compound  space group  case  theory  remark  result
Ga1 In1 N2  P-6m2  -  DFT (PBEsol)  doubtful  electronic DOS in a window of about ±0.2 eV centered on the Fermi energy 0.008 states/eV per atom
Bi2 Sn1 Sr1  I4/mmm  +1.6% [110] uniaxial strain, lateral dimensions fixed  DFT (PBEsol)  -  electronic DOS in a window of about ±0.2 eV centered on the Fermi energy 0.596 states/eV per atom; energy difference ΔE with respect to the unstrained lattice 1.451 meV per atom; uniaxial stress σ (positive in tension) 1.041 GPa
B4 Co3 Fe1  Cm  -  DFT (PBEsol)  -  electronic DOS in a window of about ±0.2 eV centered on the Fermi energy 0.472 states/eV per atom; spin polarization near E_F -12.63 %; max. atomic spin moment m_s 0.509 μB
Fe2 Mn2 Ni3 Pd1  Pmmm  -  DFT (PBE)  -  electronic DOS in a window of about ±0.2 eV centered on the Fermi energy 1.072 states/eV per atom; spin polarization near E_F -51.79 %; max. atomic spin moment m_s 3.377 μB
Co3 Cu3 Sn2  R-3m  -  DFT (PBE)  -  electronic DOS in a window of about ±0.2 eV centered on the Fermi energy 0.620 states/eV per atom; spin polarization near E_F -38.88 %; max. atomic spin moment m_s 1.488 μB
Ta2Ag  P-3m1  on the lattice of Mo2Ag  rSCAN  -  electronic DOS in a window of about ±0.2 eV centered on the Fermi energy 0.917 states/eV per atom; mean Fermi speed 4.015 10⁵ m/s
Mo1 Re1 S4  -  two-dimensional structure  DFT-LDA  -  electronic DOS in a window of about ±0.2 eV centered on the Fermi energy 0.553 states/eV per atom
PbSiGe2  P-4m2  -1.2% uniaxial strain along [100]  DFT (PBEsol)  doubtful  electronic DOS in a window of about ±0.2 eV centered on the Fermi energy 0.106 states/eV per atom
Al3 Ni2  R-3m  -  DFT (PBEsol)  -  electronic DOS in a window of about ±0.2 eV centered on the Fermi energy 0.613 states/eV per atom
La2RuAlO6  I4/m  -  LDA+U  -  electronic DOS in a window of about ±0.2 eV centered on the Fermi energy 0.479 states/eV per atom; spin polarization near E_F -74.12 %; max. atomic spin moment m_s 0.718 μB
Ca2AgSn  Amm2  -  DFT (PBE)  -  electronic DOS in a window of about ±0.2 eV centered on the Fermi energy 0.480 states/eV per atom; mean Fermi speed 4.329 10⁵ m/s
Fe3 Ni1 P4  Cm  -  r2SCAN+rVV10  doubtful  electronic DOS in a window of about ±0.2 eV centered on the Fermi energy 0.339 states/eV per atom; spin polarization near E_F 0.85 %; max. atomic spin moment m_s 1.470 μB